First-principles data

Pb6SeTe5 in P-3m1, +2% uniaxial strain along [11-20] by LAK (remark: doubtful) => electron effective mass m* 0.19 m0
Ga5P2As2Sb in #8, under biaxial strain of -4.5% in the (001) plane, other dimensions fixed by PBEsol+D3(BJ) => electron effective mass m* 0.34 m0
Ba3HfTi2O9 in #25 by WC => electron effective mass m* 0.73 m0
In4Te3S in #65, +1.6% isotropic strain within the (001) plane by PBE (remark: doubtful: the gap is so narrow that the bands may be inverted) => electron effective mass m* 0.29 m0
Sc3In2N5 in #166, under biaxial strain of +2.4% in the (0001) plane, other dimensions fixed by PBEsol => electron effective mass m* 0.64 m0
K3InCl6 in #225 by LAK => electron effective mass m* 0.48 m0
WMoSSe3 in P3m1 by LDA => electron effective mass m* 0.52 m0
hexagonal lanthanum sesquioxide in #164 by PBEsol (remark: doubtful) => electron effective mass m* 1.41 m0
KSn4P3O12 in #161, +2.4% isotropic strain within the (0001) plane by PBEsol (remark: doubtful: the cells may differ in a second way, such as a distortion that only some of them made, so their differences needn't come from the stated change) => electron effective mass m* 1.30 m0
Sc2GaAlO6 in #8, uniaxial strain ∥ [100]: +0.75% by PBEsol => electron effective mass m* 0.57 m0
InGaO3 in #8, +2% uniaxial deformation along [010], cell otherwise fixed by r2SCAN => electron effective mass m* 0.21 m0
ScInN2 in P4/mmm, +1% uniaxial strain along [110] by WC => electron effective mass m* 0.10 m0
PbAl2HfO6 in #123 by PBEsol => electron effective mass m* 0.48 m0
ScHO2 in Cmc21, at 4 GPa by r²SCAN+rVV10 (remark: doubtful) => electron effective mass m* 1.63 m0
HfSiC2 in #186 by r2SCAN => electron effective mass m* 0.34 m0
lutetium orthotantalate in #115 by PBEsol (remark: doubtful) => electron effective mass m* 0.65 m0
Cs2Ge2Cl3Br3 in Cm, at 0.5 GPa by r²SCAN+D3(BJ) => electron effective mass m* 0.14 m0
Al6TeSe2S3 in #8 by PBE+D3(BJ) (remark: doubtful) => electron effective mass m* 0.46 m0
Ga3AlP3As in #160, under biaxial strain of -4.5% in the (11-20) plane, other dimensions fixed by PW91 => electron effective mass m* 0.36 m0
sodium acid sulfate in #14, strained +1.2% in shear between [100] and [010] by PBE => electron effective mass m* 0.56 m0
SnGeSeTe in #160, strained +2.25% in shear between [0001] and [1-100] by PBEsol (remark: doubtful: the gap is so narrow that the bands may be inverted) => electron effective mass m* 0.21 m0
Hf2ZrSi3N8 in #1 by PBEsol => electron effective mass m* 1.02 m0
trilithium tantalate in #31, uniaxial strain ∥ [001]: +0.5% by r2SCAN => electron effective mass m* 0.69 m0
Zn5S3Se2 in R3m, at 3 GPa by PBE => electron effective mass m* 0.16 m0